tetragonal ordered GaP₀.₅As₀.₂₅Sb₀.₂₅ (P4̄m2, tetragonal) by r2SCAN -> elastic stiffness c13 50.68 GPa, elastic stiffness c33 118.7 GPa, elastic stiffness c44 56.89 GPa, Poisson's ratio (Voigt–Reuss–Hill average) 0.235, Vickers hardness HV from an empirical formula 7.089 GPa, longitudinal wave velocity of the polycrystalline aggregate 5.271 km/s
cubic CdSc₃N (Pm3̄m, cubic), on the lattice of MgSc3N by PET-OMat-S (machine-learned potential) -> wavenumber of the lowest-lying optical phonon at the Brillouin zone centre (negative if imaginary) 126.1 cm^-1
La3Zn2Si (Cmmm) by PET-OMat-S (machine-learned potential) -> ΔHf -0.42 eV/atom
rhombohedral ZrTi₂VN₄ (R3m, rhombohedral) by PET-OMAD-S (machine-learned potential) -> G_VRH 144.2 GPa, isotropic Young's modulus in the Voigt–Reuss–Hill (VRH) scheme 366.9 GPa, elastic stiffness c11 446.7 GPa, elastic stiffness c12 154.0 GPa, elastic stiffness c13 203.1 GPa, elastic stiffness c33 406.2 GPa
monoclinic Hg₃Zn₃Se₃STe₂ (Cm, monoclinic) by PET-OMat-S (machine-learned potential) -> cell volume per atom 28.4 Å3/atom
tetragonal ordered Mg₀.₅Hg₀.₅SnP₂ (I4̄, tetragonal), -1.6% uniaxial strain along [001] by MACE-MPA-0 (machine-learned potential) -> cell volume per atom 25.5 Å3/atom
triclinic ordered MoOI₀.₅Br₁.₅ (P1, triclinic) by rVV10 (remark: doubtful: it relaxed to a cell whose proportions differ from the given one's by over 8%) -> theoretical band-gap energy 0.00 eV
orthorhombic TiAl₂ (Cmmm, orthorhombic), +2.25% shear strain between [100] and [001] by PBEsol -> wavenumber of the lowest-lying optical phonon at the Brillouin zone centre (negative if imaginary) 219.1 cm^-1
Cd2SeTe (I-42d), at 1.5 GPa by bond-order (force field) (remark: without LO-TO splitting) -> top zone-centre optical mode 232 cm^-1
tetragonal Al₂CS (I4̄2d, tetragonal) by PBEsol -> n∞ (orientational average) 2.589
CO2 (Pa-3), at 2 GPa by rVV10 -> wavenumber of the lowest-lying optical phonon at the Brillouin zone centre (negative if imaginary) 92.66 cm^-1
hexagonal GdHAt₂ (P6₃/mmc, hexagonal), on the lattice of LuHAt2 by rVV10 -> magnetization M 1.75 μB per atom
cubic VIrGe (F4̄3m, cubic) by LDA (remark: doubtful: the gap is so narrow that the bands may be inverted) -> directional harmonic mean hole mass ⟨1/mh*⟩⁻¹ 0.863 m_0
Sr2AuO2I (R-3m) by PBEsol -> bulk modulus B0 49 GPa
Sr2In2O5 (I-42m) by HSE06 -> theoretical smallest direct gap 3.197 eV, directional harmonic mean hole mass ⟨1/mh*⟩⁻¹ 1.727 m_0
tetragonal CaRh₂TlSi (I4mm, tetragonal), at 5 GPa by r2SCAN -> cell volume per atom 18.5 Å3/atom